{"formula": "methylated amorphous SiO₂ with 2.8 × 10¹⁴ Si-CH₃/cm² and 1.4 × 10¹⁴ OH/cm² (SiOCH model)", "case": "reaction O-H* + Mo(NtBu)2(NMe2)2 → O-Mo(NtBu)(NHtBu)(NMe2)2* (Mo(NtBu)2(NMe2)2 = bis(tert-butylimido)bis(dimethylamido)molybdenum), 10 Pa gas pressure, 1.45 nm² cell", "xc": "transition-state theory on rev-vdW-DF2//r2SCAN+rVV10", "remark": "this method missed its lab check on sticking probabilities; one patch of a glass that a learned potential made; the slab may have a lower form; with estimated vibrations", "lg(k/s⁻¹) for the reaction starting from the adsorbed state, 250 °C": 8.7}